Calculated properties

At the r²SCAN molecular dynamics level, the recoil ejection of Cl from the surface of amorphous HfO2 with 6.7 OH per nm², then modified (OH replaced by Cl: 5.0 per nm²) (kick along the outward normal to the Cl atom, which has 3 Cl-Hf bonds to the surface and lies 2.01 Å below the highest atom, 1.19 nm² cell at 0 K) (remark: not checked against measurements; the fragment may still share charge with the slab where its flight was stopped; a learned potential made the glass; from the kinematics of one elastic head-on hit from behind, so not a sputtering threshold) shows a min. He ion impact energy for threshold recoil of 20.4 eV, a min. Ne ion impact energy for threshold recoil of 8.03 eV, a min. Ar ion impact energy for threshold recoil of 7.45 eV, a min. Kr ion impact energy for threshold recoil of 8.88 eV, a min. Xe ion impact energy for threshold recoil of 11.1 eV and a knock-on threshold (incident electron energy) of 108 keV.